Simulation summary

[SevenNet-l3i5 (machine-learned potential)] ilmenite-type NaNbO3(10-11) surface, t_film = 17.9 Å: surface energy = 0.6 J m⁻²
[DFT (LDA)] In5NAs4 [Cm], neutral As vacancy (site 3 of 4), 30-atom cell, from the pure elements (remark: doubtful: it includes the strain energy of another functional's geometry): formation enthalpy = 2.2 eV
[rev-vdW-DF2] TaMoSe3Te [P3m1, No. 156]: lattice parameter a = 3.431 Å, c = 13.23 Å
[DFT-PBE] Co(001) surface [Fd-3m, No. 227], t_film = 5.9 Å: density of states N(E) averaged over approximately EF ± 0.2 eV = 1.223 states/eV per atom, spin polarisation in the vicinity of the Fermi level = -78.89 %, highest spin moment of any atom = 1.859 Bohr magnetons